Simulation summary

Calculations on HCHO* → HCO* + H* on Ru(10-11) with RPBE//rev-vdW-DF2 yield a transition-state energy relative to the adsorbed reactant of 0.13 eV and an energy of the activated complex relative to the reactant in the gas phase of -0.91 eV.